Relaxed structures from a DFT study of these cases:
- an O vacancy with added H near the interface of HfO2 on Si(001)
- an O vacancy near the interface of HfO2 on Si(001)

They can include metastable forms and reference structures, such as a clean host or a free molecule. Learned potentials proposed many of the starting structures, and made any amorphous part.

A periodic cell (H5Hf39O89Si104, charge +2, net moment 1 μB), relaxed in r2SCAN:
237
Lattice="10.8885 0 0 0 10.8885 0 -0.3885 -0.5417 31.6355" pbc="T T T"
O 1.309 4.221 0.123
O 1.346 9.362 0.123
Si 7.658 8.348 0.36
Si 0.155 10.467 0.399
Si 5.375 10.671 0.409
Si 2.406 3.032 0.566
Si 0.014 5.167 0.592
Si 7.463 3.165 0.703
Si 5.853 4.976 0.705
Si 2.396 8.217 0.654
Si 1.216 1.303 1.687
Si 9.334 9.451 1.682
Si 6.555 1.314 1.805
Si 9.352 3.994 1.886
Si 3.993 4.094 1.9
Si 1.148 6.733 1.927
Si 6.722 6.78 1.892
Si 3.941 9.476 1.858
Si 8.028 -0.036 3.091
Si 2.571 0.005 3.156
Si 10.732 2.587 3.158
Si 2.599 5.433 3.241
Si 5.301 8.11 3.217
Si 10.648 8.132 3.182
Si 5.245 2.646 3.252
Si 8.097 5.45 3.264
Si 9.362 1.28 4.538
Si 1.213 4.008 4.518
Si 6.661 4.048 4.544
Si 1.179 9.507 4.5
Si 6.683 9.505 4.515
Si 3.899 1.307 4.605
Si 3.927 6.788 4.603
Si 9.41 6.787 4.64
Si 10.722 -0.055 5.91
Si 5.312 -0.05 5.905
Si 2.551 2.685 5.936
Si 8.022 2.676 5.897
Si 5.295 5.4 5.926
Si 10.783 5.389 5.921
Si 2.54 8.157 5.905
Si 8.01 8.155 5.927
Si 1.185 1.32 7.273
Si 6.659 1.32 7.28
Si 3.929 4.044 7.297
Si 9.39 4.04 7.255
Si 1.227 6.766 7.297
Si 6.655 6.783 7.271
Si 3.931 9.492 7.259
Si 9.374 9.489 7.303
Si 2.573 -0.031 8.607
Si 10.736 2.692 8.634
Si 8.036 5.419 8.6
Si 5.279 8.126 8.627
Si 8.014 -0.035 8.662
Si 5.299 2.679 8.651
Si 2.585 5.412 8.673
Si 10.735 8.12 8.654
Si 3.907 1.314 9.999
Si 9.386 1.344 10.004
Si 1.204 4.038 10.021
Si 6.683 4.077 9.968
Si 9.376 6.747 10.013
Si 3.961 6.771 10.028
Si 1.237 9.495 9.98
Si 6.623 9.482 10.007
Si -0.104 -0.01 11.329
Si 8.043 2.746 11.338
Si 7.968 8.084 11.35
Si 5.25 -0.044 11.369
Si 2.565 2.673 11.386
Si -0.141 5.404 11.396
Si 5.33 5.393 11.372
Si 2.591 8.146 11.359
Si 6.602 1.424 12.617
Si 9.378 9.493 12.574
Si 3.957 4.03 12.721
Si 1.269 6.766 12.719
Si 1.218 1.323 12.789
Si 9.394 4.055 12.789
Si 6.649 6.726 12.8
Si 3.91 9.481 12.787
Si 8.015 0.047 13.797
Si -0.171 8.151 13.944
Si 5.289 2.691 14.128
Si 2.671 5.41 14.1
Si 5.248 8.08 14.143
Si 2.569 -0.03 14.188
Si -0.096 2.726 14.172
Si 8.023 5.369 14.197
Si 6.714 9.597 15.145
Si 9.264 1.32 15.297
Si 9.504 6.764 15.395
Si 1.147 9.42 15.423
Si 1.34 4.091 15.536
Si 3.982 1.302 15.575
Si 6.621 4.015 15.595
Si 3.948 6.722 15.648
Si 8.159 8.347 16.411
Si 10.357 -0.283 16.547
Si 5.589 -0.008 16.741
Si 0.362 5.877 16.718
Si 2.008 7.625 16.663
Si 7.707 2.292 16.784
Si 2.947 2.968 16.913
Si 5.178 5.189 17.098
O 9.213 9.491 17.213
O 7.028 7.639 17.312
O 6.663 1.109 17.356
O 4.081 4.001 17.636
O 10.611 0.446 18.022
H 8.4 2.848 17.977
O 5.041 9.893 17.973
H 2.171 8.071 18.068
O -0.013 5.45 18.241
O 2.401 2.364 18.354
O 5.786 5.746 18.531
Hf 5.984 8.023 18.956
Hf 9.233 10.258 19.295
Hf 0.981 1.424 19.444
O 7.716 9.011 19.386
O 3.925 7.907 19.57
O 1.693 10.338 19.564
Hf 3.699 10.012 19.683
O 10.583 2.892 19.821
O 8.562 6.176 19.831
O 8.104 0.936 19.883
O 4.311 1.087 19.945
Hf 10.12 4.913 19.968
O 5.952 3.018 20.093
Hf 3.905 3.172 20.133
O 2.478 4.584 20.43
Hf 6.816 5.003 20.393
O 10.103 8.791 20.364
O 5.501 9.771 20.628
Hf 6.252 0.936 20.749
O 8.498 3.837 20.708
O 6.493 7.158 20.69
O 10.486 0.418 20.763
O 4.808 5.055 21.022
O 2.052 1.987 21.102
Hf 3.365 6.656 21.117
Hf 8.344 7.868 21.116
Hf 9.229 2.05 21.37
O 0.394 5.34 21.526
Hf 0.875 9.646 21.468
O 1.574 7.706 21.592
O 3.006 10.07 21.638
O 7.661 9.888 21.878
O 7.34 1.94 22.17
Hf 1.674 3.885 22.202
O 3.865 2.946 22.317
O 4.469 7.655 22.319
O 9.272 6.463 22.37
O 6.874 5.168 22.509
O 5.227 0.533 22.63
O -0.163 2.852 22.6
Hf 3.165 0.87 22.711
Hf 5.714 9.141 22.719
O 3.027 5.42 22.923
Hf 0.298 6.83 23.025
O 10.358 8.849 23.008
O 1.148 0.011 23.113
Hf 5.023 4.558 23.142
O 7.423 7.947 23.217
O 9.263 0.777 23.385
Hf 8.643 9.764 23.701
Hf 8.053 6.027 23.93
Hf 0.159 1.484 24.087
Hf 6.742 1.528 24.061
O 0.928 5.069 24.055
O 6.072 3.349 24.278
O 1.764 7.713 24.41
O 6.666 10.37 24.385
O 3.241 -0.142 24.52
O 4.943 5.903 24.677
O 4.934 8.632 24.726
O 9.969 6.672 24.824
Hf 2.782 5.994 24.991
O 8.624 4.395 25.102
H 2.408 3.414 25.341
O 3.3 3.827 25.364
Hf 1.66 9.546 25.371
O 0.567 2.885 25.532
O 5.171 1.388 25.584
O 8.003 1.524 25.697
O 7.542 6.928 25.712
O 8.795 9.571 25.691
O 0.635 0.358 25.757
Hf -0.294 4.796 25.761
Hf 4.799 10.313 25.846
Hf 5.58 7.266 26.094
O 1.442 5.662 26.555
O 3.602 6.942 26.635
Hf 9.335 7.744 26.555
Hf 7.745 3.3 26.731
O 0.296 8.659 26.73
O 3.069 9.584 26.802
Hf 4.349 2.698 26.861
O 5.811 4.093 26.883
O 6.189 9.222 27.023
O 9.761 3.341 27.217
Hf 7.98 -0.135 27.277
Hf 0.447 1.79 27.402
O 9.83 5.958 27.445
O 2.42 2.632 27.629
O 4.455 0.535 27.934
O 9.783 0.453 27.856
O 7.059 1.694 27.941
O 6.09 6.731 28.073
Hf 2.27 6.635 28.188
O 8.841 8.851 28.198
O 1.378 0.199 28.531
O 7.787 4.313 28.642
Hf -0.104 9.687 28.714
O 3.561 5.2 28.77
Hf 3.139 9.981 28.843
O 4.844 2.938 28.928
Hf 5.802 4.889 28.879
Hf 9.918 4.592 28.986
O 1.659 8.497 28.991
O 0.319 2.938 29.136
O 6.957 -0.448 29.165
O 1.028 5.377 29.195
O 4.406 8.506 29.207
Hf 6.393 8.465 29.179
Hf 5.726 1.157 29.385
Hf 2.243 3.649 29.377
O 7.513 7.328 30.459
O 10.179 10.222 30.514
O 4.437 -0.063 30.616
O 2.736 2.288 30.748
H 7.262 2.285 30.836
O 5.433 4.943 30.796
O 9.71 5.06 30.891
H 2.649 7.006 31.114
O 6.105 8.989 31.519

A periodic cell (H5Hf39O89Si104, charge +3), relaxed in r2SCAN:
237
Lattice="10.8885 0 0 0 10.8885 0 -0.3885 -0.5417 31.6355" pbc="T T T"
O 1.317 4.219 0.101
O 1.324 9.357 0.121
Si 7.645 8.331 0.37
Si 0.14 10.466 0.424
Si 5.361 10.653 0.418
Si 2.4 3.019 0.572
Si 0.016 5.156 0.596
Si 7.449 3.156 0.706
Si 5.842 4.968 0.714
Si 2.374 8.211 0.658
Si 1.204 1.299 1.703
Si 9.317 9.441 1.692
Si 6.541 1.303 1.805
Si 9.346 3.984 1.885
Si 3.98 4.087 1.906
Si 1.135 6.724 1.935
Si 6.707 6.77 1.903
Si 3.923 9.464 1.864
Si 8.01 -0.046 3.099
Si 2.559 -0.003 3.166
Si 10.717 2.58 3.17
Si 2.585 5.424 3.249
Si 5.285 8.101 3.226
Si 10.631 8.122 3.19
Si 5.231 2.636 3.256
Si 8.087 5.439 3.267
Si 9.344 1.272 4.546
Si 1.197 4.003 4.528
Si 6.647 4.038 4.548
Si 1.161 9.499 4.506
Si 6.664 9.498 4.523
Si 3.885 1.301 4.613
Si 3.91 6.78 4.612
Si 9.393 6.778 4.648
Si 5.294 -0.056 5.914
Si 10.704 -0.063 5.917
Si 2.534 2.678 5.944
Si 8.004 2.668 5.905
Si 5.28 5.391 5.931
Si 10.766 5.383 5.93
Si 2.522 8.15 5.912
Si 7.992 8.147 5.934
Si 1.166 1.314 7.279
Si 6.64 1.315 7.289
Si 3.911 4.038 7.304
Si 9.371 4.034 7.262
Si 1.208 6.76 7.306
Si 6.636 6.776 7.278
Si 3.911 9.486 7.266
Si 9.355 9.482 7.311
Si 2.553 -0.037 8.615
Si 10.716 2.687 8.64
Si 8.016 5.414 8.608
Si 5.258 8.12 8.633
Si 7.994 -0.042 8.669
Si 5.279 2.673 8.659
Si 2.566 5.406 8.68
Si 10.715 8.114 8.663
Si 3.885 1.31 10.008
Si 9.364 1.341 10.009
Si 1.182 4.035 10.028
Si 6.662 4.073 9.976
Si 9.355 6.743 10.022
Si 3.939 6.767 10.034
Si 1.216 9.491 9.989
Si 6.601 9.478 10.013
Si -0.128 -0.012 11.335
Si 8.021 2.741 11.346
Si 5.228 -0.049 11.378
Si 2.542 2.67 11.393
Si 5.308 5.391 11.377
Si 10.725 5.399 11.405
Si 2.57 8.142 11.367
Si 7.945 8.08 11.357
Si 6.578 1.421 12.626
Si 9.352 9.493 12.578
Si 3.933 4.029 12.726
Si 1.245 6.765 12.726
Si 1.193 1.321 12.795
Si 9.369 4.051 12.799
Si 6.624 6.724 12.808
Si 3.887 9.477 12.796
Si 7.99 0.045 13.807
Si 10.693 8.154 13.945
Si 5.264 2.692 14.134
Si 2.648 5.408 14.106
Si 2.542 -0.031 14.192
Si -0.123 2.72 14.182
Si 7.994 5.365 14.204
Si 5.225 8.076 14.156
Si 6.689 9.597 15.16
Si 9.234 1.317 15.312
Si 9.476 6.767 15.391
Si 1.121 9.423 15.427
Si 1.314 4.091 15.542
Si 3.955 1.303 15.579
Si 6.591 4.012 15.609
Si 3.92 6.718 15.661
Si 8.138 8.345 16.42
Si 10.331 10.604 16.558
Si 5.56 -0.001 16.748
Si 0.337 5.886 16.703
Si 1.981 7.631 16.669
Si 7.676 2.29 16.797
Si 2.921 2.967 16.916
Si 5.145 5.183 17.112
O 9.194 9.484 17.238
O 7.007 7.631 17.324
O 6.63 1.11 17.387
O 4.052 3.99 17.689
O 10.586 0.444 18.042
H 8.37 2.849 17.991
O 4.998 9.907 17.992
H 2.126 8.075 18.078
O -0.05 5.466 18.233
O 2.384 2.366 18.374
O 5.747 5.746 18.55
Hf 5.945 8.025 18.943
Hf 9.207 10.252 19.308
O 7.679 9.012 19.39
Hf 0.946 1.431 19.451
O 3.884 7.915 19.58
O 1.662 10.359 19.612
Hf 3.663 10.002 19.684
O 8.511 6.184 19.845
O 8.083 0.94 19.894
O 10.563 2.915 19.852
Hf 10.074 4.934 19.939
O 4.237 1.09 20.03
O 5.882 3.008 20.095
Hf 3.835 3.18 20.08
O 2.433 4.623 20.425
Hf 6.757 5.003 20.399
O 10.063 8.815 20.436
O 5.462 9.779 20.634
Hf 6.218 0.949 20.742
O 8.455 3.844 20.688
O 6.429 7.157 20.689
O 10.45 0.438 20.776
O 4.758 5.027 21.046
O 2.027 2.051 21.093
Hf 3.329 6.673 21.132
Hf 8.276 7.864 21.106
Hf 9.191 2.071 21.347
O 0.326 5.372 21.519
Hf 0.831 9.699 21.521
O 1.539 7.74 21.612
O 2.975 10.052 21.675
O 7.63 9.849 21.89
O 7.299 1.963 22.146
Hf 1.611 3.948 22.16
O 4.437 7.656 22.332
O 9.257 6.553 22.407
O 3.724 2.952 22.45
O 6.849 5.175 22.514
O 5.229 0.518 22.634
Hf 3.2 0.846 22.687
O -0.15 2.798 22.66
Hf 5.676 9.138 22.724
O 2.981 5.443 22.921
O 1.135 0.297 23.057
Hf 0.286 6.869 23.054
O 10.441 8.953 23.126
Hf 4.99 4.541 23.164
O 7.367 7.935 23.249
O 9.083 0.746 23.402
Hf 8.578 9.68 23.738
Hf 8.037 6.012 23.946
O 0.896 5.073 24.043
Hf 6.791 1.51 24.065
Hf -0.086 1.419 24.162
O 6.069 3.32 24.253
O 1.759 7.708 24.441
O 6.643 10.36 24.404
O 3.195 -0.097 24.526
O 4.917 5.892 24.684
O 4.892 8.638 24.733
O 9.953 6.677 24.846
Hf 2.768 5.979 25.007
O 8.623 4.379 25.096
H 2.379 3.415 25.413
O 3.281 3.805 25.377
O 0.575 2.846 25.486
Hf 1.635 9.501 25.453
O 5.215 1.381 25.604
O 0.569 0.308 25.748
O 8.071 1.529 25.702
O 7.521 6.906 25.722
O 8.772 9.55 25.72
Hf -0.297 4.783 25.764
Hf 4.784 10.32 25.854
Hf 5.558 7.273 26.108
O 1.433 5.64 26.565
O 3.584 6.935 26.644
Hf 9.308 7.716 26.595
Hf 7.748 3.289 26.756
O 0.28 8.625 26.763
O 3.066 9.579 26.826
Hf 4.357 2.68 26.878
O 5.814 4.078 26.883
O 6.164 9.213 27.024
O 9.784 3.33 27.203
Hf 7.977 -0.149 27.309
Hf 0.457 1.772 27.422
O 9.814 5.935 27.452
O 2.413 2.622 27.638
O 9.778 0.442 27.881
O 4.444 0.532 27.946
O 7.046 1.677 27.935
O 6.082 6.722 28.077
Hf 2.27 6.626 28.215
O 8.829 8.843 28.225
O 1.37 0.184 28.528
O 7.79 4.29 28.645
O 3.557 5.186 28.782
Hf -0.118 9.679 28.758
O 4.846 2.929 28.934
Hf 5.797 4.881 28.892
Hf 3.139 9.974 28.882
Hf 9.919 4.572 29.001
O 1.65 8.492 29.009
O 0.312 2.914 29.143
O 6.942 -0.461 29.174
O 1.019 5.362 29.196
Hf 6.372 8.449 29.205
O 4.38 8.473 29.203
Hf 5.721 1.149 29.408
Hf 2.235 3.635 29.401
O 7.496 7.309 30.465
O 10.164 10.239 30.537
O 4.421 -0.089 30.609
O 2.733 2.262 30.752
H 7.232 2.278 30.83
O 5.433 4.934 30.799
O 9.709 5.052 30.893
H 2.623 7 31.113
O 6.086 8.97 31.51

A periodic cell (H5Hf39O89Si104, charge +3), relaxed in r2SCAN:
237
Lattice="10.8885 0 0 0 10.8885 0 -0.3885 -0.5417 31.6355" pbc="T T T"
O 1.328 9.339 0.111
O 1.244 4.125 0.188
Si 7.629 8.313 0.354
Si 0.158 10.464 0.421
Si 5.351 10.642 0.433
Si 2.433 3.031 0.528
Si 0.023 5.148 0.619
Si 7.446 3.132 0.705
Si 5.838 4.93 0.707
Si 2.376 8.197 0.662
Si 1.249 1.288 1.675
Si 9.317 9.43 1.666
Si 6.539 1.288 1.811
Si 9.327 3.986 1.876
Si 3.983 4.076 1.912
Si 1.146 6.713 1.949
Si 6.695 6.75 1.881
Si 3.918 9.45 1.876
Si 10.735 2.577 3.131
Si 8.014 10.825 3.09
Si 2.558 -0.016 3.171
Si 5.288 8.084 3.22
Si 10.627 8.114 3.18
Si 5.226 2.62 3.26
Si 2.595 5.414 3.258
Si 8.07 5.427 3.264
Si 9.358 1.27 4.519
Si 1.197 3.991 4.519
Si 6.64 4.026 4.549
Si 1.156 9.489 4.504
Si 6.668 9.483 4.516
Si 3.883 1.286 4.617
Si 3.916 6.771 4.617
Si 9.386 6.768 4.637
Si 5.298 -0.07 5.91
Si 10.702 -0.066 5.909
Si 2.532 2.669 5.941
Si 8.012 2.657 5.891
Si 5.281 5.381 5.937
Si 10.764 5.373 5.918
Si 2.522 8.142 5.908
Si 7.993 8.136 5.931
Si 1.165 1.306 7.277
Si 6.646 1.306 7.279
Si 3.908 4.029 7.304
Si 9.371 4.026 7.254
Si 1.206 6.751 7.298
Si 6.637 6.768 7.278
Si 3.911 9.478 7.263
Si 9.355 9.477 7.304
Si 2.554 -0.043 8.611
Si 10.715 2.682 8.637
Si 8.019 5.405 8.604
Si 5.258 8.113 8.631
Si 7.995 -0.048 8.666
Si 5.282 2.664 8.652
Si 2.563 5.399 8.677
Si 10.716 8.108 8.655
Si 3.887 1.304 10.003
Si 9.364 1.336 10.006
Si 1.181 4.029 10.027
Si 6.662 4.066 9.971
Si 9.356 6.737 10.017
Si 3.937 6.761 10.031
Si 1.216 9.485 9.984
Si 6.6 9.473 10.011
Si -0.127 -0.017 11.33
Si 8.02 2.736 11.343
Si 5.227 -0.054 11.377
Si 2.544 2.664 11.389
Si 5.307 5.385 11.372
Si 10.725 5.396 11.403
Si 2.569 8.138 11.364
Si 7.946 8.075 11.352
Si 6.577 1.417 12.624
Si 9.351 9.49 12.574
Si 3.934 4.025 12.723
Si 1.244 6.763 12.725
Si 1.195 1.315 12.791
Si 9.368 4.047 12.796
Si 6.621 6.719 12.803
Si 3.884 9.473 12.796
Si 7.989 0.04 13.804
Si 10.692 8.155 13.944
Si 5.264 2.69 14.134
Si 2.649 5.405 14.103
Si 2.541 -0.036 14.195
Si -0.121 2.714 14.175
Si 7.992 5.362 14.199
Si 5.223 8.072 14.153
Si 6.686 9.594 15.157
Si 9.236 1.314 15.307
Si 9.471 6.767 15.385
Si 1.117 9.421 15.434
Si 1.314 4.087 15.535
Si 3.956 1.302 15.581
Si 6.592 4.011 15.609
Si 3.919 6.715 15.661
Si 8.133 8.343 16.419
Si 10.321 10.599 16.563
Si 5.566 -0.001 16.749
Si 0.331 5.881 16.691
Si 1.976 7.623 16.669
Si 7.681 2.29 16.791
Si 2.92 2.968 16.913
Si 5.147 5.182 17.115
O 9.18 9.484 17.244
O 7.001 7.628 17.324
O 6.641 1.106 17.383
O 4.053 3.989 17.691
O 10.562 0.446 18.047
H 8.374 2.847 17.987
O 5.006 9.912 17.998
H 2.117 8.058 18.082
O -0.067 5.458 18.217
O 2.375 2.373 18.371
O 5.748 5.744 18.557
Hf 5.947 8.021 18.945
Hf 9.183 10.266 19.316
Hf 0.93 1.441 19.443
O 7.666 9.013 19.396
O 3.892 7.937 19.568
O 1.663 10.375 19.602
Hf 3.67 10.022 19.685
O 10.535 2.916 19.847
O 8.496 6.187 19.843
O 8.055 0.948 19.938
Hf 10.056 4.935 19.923
O 4.229 1.109 20.037
O 5.873 3.022 20.112
Hf 3.822 3.195 20.07
O 2.425 4.64 20.404
Hf 6.751 5.009 20.415
O 10.053 8.825 20.421
O 8.441 3.85 20.701
O 6.423 7.158 20.712
O 5.456 9.81 20.653
O 10.439 0.447 20.776
Hf 6.192 0.984 20.785
O 4.753 5.052 21.041
O 1.995 2.06 21.087
Hf 3.326 6.701 21.114
Hf 8.271 7.874 21.116
Hf 9.173 2.08 21.363
O 0.317 5.39 21.488
Hf 0.824 9.717 21.505
O 1.53 7.756 21.575
O 2.96 10.073 21.676
O 7.636 9.835 21.894
Hf 1.603 3.971 22.139
O 7.273 2.013 22.213
O 4.414 7.694 22.332
O 3.701 2.972 22.396
O 9.241 6.539 22.403
O -0.157 2.822 22.646
O 6.837 5.099 22.574
O 5.212 0.535 22.656
Hf 3.188 0.861 22.688
Hf 5.679 9.151 22.74
O 2.985 5.483 22.882
Hf 0.274 6.892 23.018
O 1.127 0.293 23.078
Hf 4.939 4.555 23.147
O 10.427 8.956 23.096
O 7.368 7.928 23.269
O 9.094 0.753 23.382
Hf 8.581 9.691 23.743
O 0.908 5.127 24.006
Hf 8.055 5.999 23.962
Hf 6.79 1.513 24.129
Hf -0.091 1.455 24.153
O 5.753 3.221 24.389
O 1.758 7.771 24.382
O 6.675 10.389 24.381
O 3.222 -0.035 24.551
O 4.937 5.906 24.663
O 4.925 8.655 24.744
O 9.977 6.695 24.842
Hf 2.787 6.088 24.958
O 8.673 4.371 25.119
O 3.217 3.904 25.186
H 2.323 3.498 25.31
O 0.644 2.895 25.424
Hf 1.618 9.546 25.417
O 0.574 0.355 25.737
O 8.125 1.562 25.702
O 7.578 6.896 25.735
O 8.767 9.552 25.729
O 5.322 1.3 25.766
Hf -0.219 4.831 25.751
Hf 4.737 10.287 25.94
Hf 5.624 7.273 26.101
Hf 4.518 2.938 26.513
O 1.513 5.701 26.541
O 3.643 6.995 26.592
Hf 9.354 7.725 26.606
O 0.286 8.677 26.717
O 6.048 4.186 26.846
O 3.004 9.563 26.826
Hf 7.926 3.284 26.856
O 6.167 9.157 27.04
O 9.946 3.357 27.216
Hf 8.039 -0.157 27.349
Hf 0.592 1.786 27.381
O 2.595 2.59 27.416
O 9.924 5.959 27.475
O 9.839 0.484 27.866
O 4.505 0.287 28.009
O 7.152 1.677 27.991
O 6.15 6.718 28.078
Hf 2.438 6.694 28.224
O 8.896 8.878 28.229
O 1.431 0.204 28.54
O 3.764 5.219 28.632
O 4.853 2.919 28.708
O 7.943 4.279 28.702
Hf -0.092 9.708 28.759
Hf 5.944 4.873 28.887
Hf 3.126 9.95 28.936
Hf 10.17 4.591 29.014
O 1.611 8.481 29.004
O 0.568 2.932 29.08
O 6.944 -0.49 29.171
Hf 2.551 3.597 29.192
O 1.266 5.331 29.173
O 4.268 8.313 29.163
Hf 6.285 8.438 29.214
Hf 5.708 1.132 29.325
O 7.434 7.281 30.44
O 10.196 10.268 30.536
O 4.41 -0.137 30.607
O 2.84 2.369 30.723
H 7.214 2.258 30.831
O 5.41 4.816 30.764
O 9.83 5.102 30.868
H 2.634 6.989 31.121
O 6.055 8.945 31.503

A periodic cell (H5Hf39O89Si104, charge +2, net moment 1 μB), relaxed in r2SCAN:
237
Lattice="10.8885 0 0 0 10.8885 0 -0.3885 -0.5417 31.6355" pbc="T T T"
O 1.347 9.342 0.135
O 1.224 4.132 0.234
Si 7.653 8.359 0.353
Si 0.182 10.477 0.388
Si 5.369 10.683 0.403
Si 2.437 3.058 0.509
Si 0.013 5.173 0.619
Si 7.467 3.161 0.701
Si 5.854 4.958 0.694
Si 2.406 8.207 0.659
Si 1.264 1.305 1.655
Si 9.341 9.463 1.66
Si 6.552 1.319 1.804
Si 9.328 4.011 1.887
Si 3.998 4.095 1.898
Si 1.16 6.732 1.942
Si 6.716 6.778 1.871
Si 3.943 9.481 1.858
Si 8.029 -0.035 3.079
Si 10.749 2.592 3.117
Si 2.572 0.003 3.153
Si 2.608 5.429 3.245
Si 5.303 8.108 3.204
Si 10.644 8.138 3.171
Si 5.239 2.643 3.251
Si 8.075 5.453 3.265
Si 9.374 1.29 4.506
Si 1.211 4.004 4.502
Si 6.65 4.047 4.542
Si 1.173 9.509 4.489
Si 6.684 9.503 4.5
Si 3.896 1.304 4.599
Si 3.932 6.791 4.596
Si 9.402 6.791 4.624
Si 5.311 -0.053 5.897
Si 10.717 -0.049 5.9
Si 2.545 2.684 5.93
Si 8.025 2.674 5.882
Si 5.29 5.402 5.928
Si 10.778 5.387 5.905
Si 2.536 8.157 5.897
Si 8.006 8.156 5.922
Si 9.387 4.04 7.239
Si 3.927 9.491 7.246
Si 1.18 1.32 7.261
Si 6.66 1.319 7.262
Si 3.92 4.044 7.285
Si 1.221 6.763 7.279
Si 6.651 6.783 7.263
Si 9.369 9.493 7.289
Si 2.567 -0.034 8.603
Si 5.294 2.677 8.641
Si 10.729 2.692 8.63
Si 8.031 5.416 8.597
Si 5.272 8.125 8.624
Si 10.73 8.119 8.646
Si 8.007 -0.035 8.66
Si 2.575 5.41 8.669
Si 3.902 1.315 9.985
Si 9.379 1.345 9.992
Si 1.196 4.036 10.012
Si 6.673 4.074 9.955
Si 9.371 6.746 10
Si 3.95 6.769 10.015
Si 1.228 9.493 9.969
Si 6.615 9.482 9.997
Si -0.115 -0.012 11.327
Si 8.032 2.743 11.338
Si 7.96 8.082 11.349
Si 5.24 -0.044 11.37
Si 2.559 2.669 11.386
Si 5.32 5.391 11.367
Si 10.737 5.402 11.396
Si 2.578 8.143 11.357
Si 6.591 1.422 12.612
Si 9.371 9.488 12.567
Si 3.952 4.026 12.71
Si 1.26 6.758 12.712
Si 1.209 1.318 12.78
Si 9.381 4.053 12.781
Si 6.639 6.723 12.79
Si 3.895 9.48 12.775
Si 8.005 0.04 13.808
Si 10.706 8.145 13.949
Si 5.284 2.691 14.135
Si 2.662 5.402 14.101
Si 5.233 8.078 14.137
Si 2.556 -0.035 14.189
Si -0.111 2.72 14.167
Si 8.008 5.365 14.199
Si 6.688 9.594 15.138
Si 9.253 1.32 15.299
Si 9.481 6.764 15.391
Si 1.132 9.416 15.422
Si 1.321 4.082 15.518
Si 3.969 1.303 15.559
Si 6.609 4.02 15.598
Si 3.936 6.722 15.635
Si 8.125 8.343 16.43
Si 10.338 10.599 16.56
Si 5.568 -0.013 16.748
Si 0.348 5.871 16.711
Si 1.998 7.622 16.658
Si 7.697 2.293 16.789
Si 2.924 2.96 16.914
Si 5.158 5.199 17.103
O 9.187 9.484 17.196
O 6.649 1.108 17.326
O 6.987 7.638 17.308
O 4.048 4.015 17.574
O 10.599 0.422 18.025
H 8.389 2.84 17.982
O 5.013 9.895 17.958
H 2.173 8.054 18.063
O -0.015 5.426 18.22
O 2.382 2.333 18.329
O 5.747 5.748 18.532
Hf 5.976 7.991 19.011
Hf 9.222 10.232 19.309
O 7.713 8.978 19.388
Hf 0.989 1.4 19.467
O 3.916 7.893 19.559
O 1.681 10.303 19.556
Hf 3.689 9.998 19.692
O 10.58 2.853 19.786
O 8.567 6.149 19.84
O 8.087 0.911 19.877
O 4.31 1.064 19.964
Hf 10.11 4.873 19.955
O 5.952 2.993 20.081
Hf 3.919 3.155 20.219
O 10.102 8.752 20.329
Hf 6.82 4.952 20.439
O 2.459 4.555 20.466
O 8.503 3.778 20.647
O 5.496 9.731 20.611
O 6.501 7.119 20.727
O 10.476 0.385 20.768
Hf 6.249 0.891 20.78
O 4.8 5.037 21.049
O 2.044 1.962 21.118
Hf 3.349 6.64 21.13
Hf 8.357 7.847 21.153
Hf 9.21 2.018 21.362
O 0.349 5.295 21.532
Hf 0.865 9.597 21.465
O 1.535 7.662 21.565
O 2.989 10.051 21.638
O 7.635 9.9 21.873
O 7.325 1.93 22.189
Hf 1.66 3.867 22.246
O 3.895 2.914 22.31
O 4.438 7.674 22.317
O 9.164 6.396 22.413
O 6.91 4.958 22.482
O 5.219 0.482 22.637
O -0.175 2.81 22.565
Hf 3.17 0.839 22.73
Hf 5.699 9.134 22.747
O 3.039 5.471 22.914
O 10.268 8.801 22.91
Hf 0.186 6.801 23.003
O 1.138 -0.086 23.156
Hf 5.017 4.551 23.217
O 7.42 7.97 23.233
O 9.22 0.762 23.404
H 1.978 2.236 23.656
Hf 8.62 9.729 23.723
O 0.895 5.056 24.03
Hf 7.861 6.006 24.011
Hf 0.134 1.454 24.076
Hf 6.816 1.496 24.112
O 1.68 7.757 24.341
O 5.966 3.243 24.369
O 6.685 10.366 24.41
O 3.282 -0.134 24.536
O 5.731 6.005 24.502
O 4.949 8.627 24.738
O 9.972 6.667 24.835
Hf 2.656 6.011 24.948
O 3.645 4.212 25.052
O 8.59 4.417 25.185
Hf 1.686 9.561 25.325
O 0.387 2.873 25.473
O 5.213 1.346 25.64
O 0.708 0.388 25.746
O 8.057 1.531 25.747
Hf 10.569 4.809 25.748
O 8.873 9.615 25.704
O 7.679 7.049 25.818
Hf 4.8 10.297 25.909
Hf 5.703 7.287 26.083
Hf 4.446 3.02 26.397
O 1.45 5.689 26.535
O 3.708 6.833 26.478
Hf 9.433 7.765 26.578
O 0.372 8.717 26.724
O 3.078 9.482 26.793
Hf 7.864 3.291 26.852
O 6.008 4.201 26.869
O 6.245 9.203 27.032
Hf 8.055 -0.134 27.32
Hf 0.55 1.829 27.335
O 2.568 2.687 27.325
O 9.862 3.386 27.296
O 9.928 5.988 27.495
O 9.864 0.511 27.849
O 4.521 0.308 27.948
O 7.139 1.696 28.007
Hf 2.408 6.687 28.132
O 6.169 6.735 28.083
O 8.935 8.91 28.212
O 1.474 0.226 28.513
O 3.741 5.28 28.65
O 4.793 2.952 28.734
O 7.894 4.309 28.723
Hf -0.041 9.736 28.697
Hf 3.154 9.937 28.848
Hf 5.918 4.894 28.866
Hf 10.157 4.623 29.003
O 1.661 8.476 28.999
O 0.586 2.973 29.063
Hf 2.565 3.619 29.139
O 6.96 -0.455 29.179
O 1.264 5.37 29.164
O 4.37 8.384 29.187
Hf 6.365 8.47 29.172
Hf 5.678 1.164 29.271
O 7.496 7.332 30.459
O 10.239 10.269 30.509
O 4.427 -0.08 30.611
O 2.826 2.414 30.715
O 5.401 4.856 30.773
H 7.28 2.283 30.852
O 9.817 5.121 30.884
H 2.673 6.99 31.138
O 6.092 8.99 31.539
